Computed values

We ran r2SCAN on Pb<sub>4</sub>Cd<sub>2</sub>TeSe<sub>5</sub> (space group C2) and found that its ΔE<sub>mix</sub> vs. Immm Pb<sub>2</sub>CdSe<sub>3</sub> and Immm Pb<sub>2</sub>CdTe<sub>3</sub> is 7.370 meV per atom.